CsThS2F in P21/m, (100) surface, 7.9 Å film
functional: r2SCAN
computed band gap: 3.4 eV

HfSnPtSe6 in R3, sheet, 2 layers
functional: HISS
computed band gap: 1.8 eV